Calculated properties

isolated Ir adatom on Pt(111) under 1.5% biaxial tensile strain
functional: transition-state theory on RPBE with PBEsol's prefactor
remark: not checked against measurements; functionals disagree on its spin
rate constant k<sub>hop</sub>(25 °C) per path, easiest direction: 16000 s⁻¹
rate constant k<sub>hop</sub>(100 °C) per path, easiest direction: 770000 s⁻¹
rate constant k<sub>hop</sub>(250 °C) per path, easiest direction: 6.2e+07 s⁻¹
rate constant k<sub>hop</sub>(400 °C) per path, easiest direction: 7.1e+08 s⁻¹

am-SiO<sub>2</sub> with 4.1 F per nm² of surface, etch step (*O)SiF3 + Cl(g) → *O• + SiClF3(g) (Cl• breaking the last Si-O back bond, from the Si side; once the site has reacted with 2 HF), site with one Si atom initially bonded to three F (1.56, 1.57, 1.57 Å) and one O (1.60 Å), 1.45 nm² surface cell
functional: HSE06-D3(BJ)//r2SCAN+rVV10 with a CCSD(T) cluster correction
remark: not checked against measurements; one patch of a glass that a learned potential made; one site of one small amorphous model; the surface is metastable, as it has a lower form
energy of the desorbed gaseous product relative to its adsorbed state: 0.52 eV

baddeleyite-type hafnia, hafnium vacancy next to hydrogen at an interstitial site (V<sub>Hf</sub>–H<sub>i</sub>), total magnetization (μB): 0 for q = -1, 1 for q = -2, metastable minimum for q = -2
functional: HISS
remark: a lower electronic state was found; one charge is never the lowest (negative U); one vibration describes it poorly; from an extrapolated curve; such barriers missed their lab check, and real ones can be far lower
height of the crossing point above the initial-state minimum in the configuration coordinate diagram, electron capture at q = -1: 0.07 eV
electron capture barrier from Marcus theory (initial charge state -1): 0.01 eV

wurtzite aluminum nitride, substitutional lithium impurity at the aluminum site next to hydrogen at an interstitial site (Li<sub>Al</sub>–H<sub>i</sub>), charge 0, spin 1/2, about Cs symmetry, nucleus: N with 3 Al at 1.82 to 1.85 Å and 1 Li at 1.89 Å, 3.41 Å from the atom with the most spin, mean of 2 alike
functional: HSE06 hybrid DFT
¹⁴N isotropic hyperfine coupling constant: 1.31 MHz
¹⁴N dipolar HFCC A<sub>dip</sub> (A∥ = A<sub>iso</sub> + 2A_dip): 1.37 MHz
¹⁴N nuclear quadrupole coupling constant: -0.58 MHz
EFG asymmetry parameter η: 0.21
spin density integrated over the atom's Voronoi cell: 0.024 electrons
site-projected net spin of s character (PAW sphere): 0.001 electrons

amorphous 2:1:1 indium-gallium-zinc oxide, O atom (bonded to 2 In, 1 Ga and 1 Zn; 3.38 Å from the defect) at an O vacancy with one H 2.6 Å away (charge -1; as H on metal; the missing O was bonded to 1 In, 1 Ga and 2 Zn; the metals nearest to the vacant site are Ga at 1.6 Å, In at 1.7 Å, Zn at 2.2 Å, Zn at 2.3 Å and Zn at 3.6 Å)
functional: LAK on r2SCAN geometries
remark: such values missed their lab check; a learned potential made the glass; metals trap two of the electrons, and in HSE06 such forms are almost never as stable as charge +1
C_Q(¹⁷O): -1.36 MHz

NiAl in Pm-3m, randomly placed Ta atoms on Al sites, 6.1 per 100 lattice sites, or 12% of the Al sites, begun with parallel moments, atoms at rest, averaged over directions
functional: LDA + Kubo-Greenwood on PBEsol geometries
residual resistivity ρ_↑ of the spin channel parallel to the initial magnetic moments: 130 μΩ·cm
residual electrical resistivity of the down-spin subband alone (initial moments taken as spin up): 130 μΩ·cm

lone Sn ad-atom on Mo(211)
functional: r2SCAN+rVV10
remark: the slab's magnetism may be an artefact
shortest distance to an Mo atom at the most stable adsorption site: 2.80 angstrom
height above the topmost atom of the clean surface at the most stable adsorption site: 1.47 angstrom
Bader charge at the most stable site: -0.31 e
Hirshfeld spin moment (absolute value) of the adsorbed atom at its global-minimum adsorption site: 0.01 μB

F penetration into W(100), 1.2 × 10¹⁴ F atoms/cm², from the preferred adsorption site to the preferred site up to 2.15 Å below the surface
functional: RPBE on rescaled rev-vdW-DF2 geometries
remark: not checked against measurements
overall energy barrier without zero-point correction: 7.14 eV

second transition state in the aqueous cleavage of the Si-O bond of SiH(SiH3)2-OH (a cluster model of silicon) by acid hydrolysis with H3O⁺, 3 further explicit waters, etchant at 1 mol/L, associative path; at this point: Si-O breaks and H transfer
functional: ωB97M-V/SMD//B3LYP-D4
Si–O(leaving group) Wiberg bond index: 0.18
intrinsic atomic orbital partial charge on the central silicon atom: 0.60 e
IAO charge on the leaving O: -0.74 e

Si-Ge bond breaking by HF<sub>2</sub>⁻(aq) in SiGe modeled as a Si(GeH<sub>3</sub>)(OH)<sub>2</sub>-GeH<sub>3</sub> cluster, 4 extra explicit H2O, [etchant] = 1 M, associative pathway
functional: ωB97M-V/SMD//B3LYP-D4
remark: this method missed its lab check; the change with temperature is unreliable; ωB97M-V's barriers for Ge and SiGe are far above those from measured etch rates
ΔG‡(80 °C, largest rise from reactants or any earlier minimum): 54.4 kJ mol⁻¹
log10 of the Eyring rate constant per bond (s⁻¹) at 80 °C and 1 M etchant: 4.8

zinc-blende GaAs in F-43m, Se on As's site next to Si on As's site, charge 0
functional: r2SCAN meta-GGA
remark: such values missed their lab check, which had only other elements; one k-point can split like atoms by about 0.3 eV
Ga 2p binding energy shift relative to defect-free bulk in the initial-state approximation (single atom 1.5 Å from the defect centre): -0.08 eV
average change in gallium 2p binding energy from its perfect-crystal value for 2 atoms 3.1 Å from the defect center (initial-state approximation): -0.48 eV
average change in gallium 2p binding energy from its perfect-crystal value for 2 atoms 3.2 Å from the defect center (initial-state approximation): 0.41 eV
Ga 2p binding energy shift relative to defect-free bulk in the initial-state approximation (single atom 4.2 Å from the defect centre): -0.48 eV
Ga 2p binding energy shift relative to defect-free bulk in the initial-state approximation (single atom 4.3 Å from the defect centre): 0.42 eV

a-InGaZnO<sub>4</sub> with OH coverage of 6.9 nm⁻², C atom (bonded to 3 H and C; one of 2 alike) of intact adsorbed ZnEt2, adsorbed at an areal density of 0.43/nm²
functional: r2SCAN+rVV10
remark: one small patch, and a learned potential made the glass; the surface is metastable, as it has a lower form
shortest C–H bond length: 1.09 angstrom
longest C-H bond distance: 1.10 angstrom
d_C-C: 1.53 angstrom
perpendicular height above the outermost heavy atom of the adsorbate-free substrate: -0.1 angstrom

V_Al near the interface of coherently strained Al<sub>0.5</sub>Ga<sub>0.5</sub>N on GaN(0001), in Al<sub>0.5</sub>Ga<sub>0.5</sub>N, 1.6 Å from interface 1 (GaN (0001), Ga face, against Al<sub>0.5</sub>Ga<sub>0.5</sub>N), 4 N first neighbours
functional: HISS
remark: one site in one model; the defect moves or rebonds away from this site; the same calculation in HSE06 missed its lab check
(+4/+3) charge transition level above the VBM of GaN: 0.42 eV
(+3/0) charge transition level above the VBM of GaN: 1.13 eV

bare Au(111), ordered monolayer of the amine C8H19N (R-NH2 → RNH2*, R = octyl), 5.49 molecules per nm², 2 per cell
functional: rev-vdW-DF2
remark: not checked against measurements; without the herringbone reconstruction; not every molecule is bonded to the surface
ΔE<sub>rxn</sub> per molecule (vs uncoated surface + gas, negative if favourable): -1.18 eV
areal reaction energy ΔE/A (uncoated surface and gas as reference, ΔE < 0 favorable): -6.5 eV/nm²

ligand redistribution In(CH<sub>3</sub>)<sub>3</sub>(g) + SiCl(CH<sub>3</sub>)<sub>3</sub>(g) → In(CH<sub>3</sub>)<sub>2</sub>Cl(g) + Si(CH<sub>3</sub>)<sub>4</sub>(g)
functional: ωB97M-V//ωB97X-D3(BJ)
Eckart tunneling correction factor for the highest transition state at 100 °C: 1
Eckart tunneling correction factor for the highest transition state at 200 °C: 1
Eckart tunneling correction factor for the highest transition state at 300 °C: 1
Eckart tunneling correction factor for the highest transition state at 400 °C: 1

monoclinic arsenic selenide (As<sub>2</sub>Se<sub>3</sub>) in C2/m, substitutional strontium impurity at the arsenic site (Sr<sub>As</sub>), at the 4i position with 3 Se nearest neighbours at 2.47 Å on average
functional: r2SCAN+rVV10
r<sub>min</sub>(Sr–Se), charge state q = -1: 3.02 angstrom
Sr off-site displacement, q = -1: 0.74 angstrom

non-polar orthorhombic (Pbcn) HfO2 with Sc on 6.25% of the cation sites and Mo on 3.12% of the cation sites, stress-free, one quasi-random Hf29Sc2MoO64 cell
functional: DFT-LDA
remark: not checked against measurements
energy relative to the polar orthorhombic Pca2_1 phase: 111.6 meV per formula unit

cubic InAl<sub>3</sub>As<sub>4</sub> in P-43m, phosphorus at an interstitial site (P<sub>i</sub>), alloy with ordered site occupancies
functional: DD-RSH-CAM
remark: a lower state may be missing; this method missed its lab check
highest thermodynamically stable charge state: 1 e
lowest charge state that is stable: -1 e

amorphous In-Ga-Zn oxide (In:Ga:Zn = 1:1:4), metal atom (of those within 4 Å) whose 1s level changes most at an O vacancy (charge +2)
functional: HSE06 on r2SCAN geometries
remark: such values missed their lab check, which had only other elements; a learned potential made the glass; some sites include a lasting rearrangement of the glass
unsigned ¹¹⁵In QCC (C_Q), avg. of 6 In sites: 288 MHz
¹¹⁵In nuclear quadrupole coupling constant C_Q (absolute value, minimum over 6 indium sites): 197 MHz
upper end of the range of ¹¹⁵In C_Q magnitudes at 6 indium sites: 350 MHz
1σ width of the distribution of indium-115 quadrupolar coupling (C_Q) magnitudes over 6 In sites: 65 MHz

amorphous 5:1:6 indium-gallium-zinc oxide, O atom (of a hydroxyl; neighbours In at 2.06 Å (which has 6 O), In at 2.42 Å (5 O); H at 0.983 Å; 0.98 Å from the defect) at interstitial H (charge +1; as a hydroxyl; nearest metals Ga at 2.4 Å, In at 2.6 Å, Zn at 2.9 Å, In at 3.1 Å and In at 3.2 Å)
functional: LAK ΔSCF on r2SCAN geometries
remark: a learned potential made the glass; without the cell's charged background, about 0.2 eV higher per unit of positive charge
ΔBE(O 1s) relative to the O mean in the defect-free film: 1.07 eV

C on Si's site near the interface of nitrided SiO2 on the polar faces of 4H-SiC, 1.1 Å into the 4H-SiC from interface 2, the C face, (000-1), of 4H-SiC against nitrided SiO2, at a site bonded to 2 C + 2 N, Fermi level at the VBM of 4H-SiC, against graphite and Si
functional: HISS
remark: one site in one model; not checked against measurements
E<sub>form</sub>(q = -1): 7.45 eV
E<sub>form</sub>(q = -2): 10.20 eV
E<sub>form</sub>(q = -3): 14.63 eV

4H-silicon carbide in P6<sub>3</sub>mc, substitutional sulfur impurity at the carbon site next to a silicon vacancy (S<sub>C</sub>–V<sub>Si</sub>), 4H polytype, charge -1, spin 1/2, on the hexagonal site of C and the quasi-cubic site of Si, about C1 symmetry, nucleus: S with 3 Si at 2.16 to 2.18 Å, part of the defect, 3.02 Å from the atom with the most spin
functional: HSE06 hybrid DFT
e²Qq/h of ³³S: 12.0 MHz
EFG asymmetry parameter η: 0.15
spin density integrated over the atom's Voronoi cell: 0.021 electrons
site-projected net spin of s character (PAW sphere): 0.002 electrons
atomic p spin population ρ<sub>p</sub> (PAW sphere): 0.009 electrons
atomic d spin population ρ<sub>d</sub> (PAW sphere): 0.003 electrons

cubic magnesium oxide (MgO) in Fm-3m, substitutional boron impurity at the magnesium site next to a substitutional gallium impurity at the magnesium site (B<sub>Mg</sub>–Ga<sub>Mg</sub>), most stable configuration of each charge state
functional: DD-r2SCAN
remark: not checked against measurements
lowest principal elastic dipole moment at charge 0 (positive sign: defect expands the lattice): 3.7 eV
intermediate principal elastic dipole component, charge 0 (sign convention: positive = expansive): 18.3 eV
elastic dipole tensor, max. principal value (q = 0, > 0 for expansion): 24.0 eV

β-Si3N4 in P63/m, Si on N's site next to interstitial H, on the N site with 3 Si neighbours at a mean 1.74 Å, net spin 1 μB at charge -1 and 0 μB at charge -2, in a metastable form at charge -2
functional: r2SCAN meta-GGA
remark: one charge is never the lowest (negative U); the pair isn't bound at some charges; such energies were too low in their lab check
E<sub>em</sub> for electron capture at q = -1 (vertical, if radiative): 0.18 eV
vertical optical transition energy for electron ionization at q = -2: 2.27 eV
vertical emission energy for radiative hole capture at charge state -2: 2.72 eV
vertical valence-band-to-defect transition energy, initial charge -1: 4.81 eV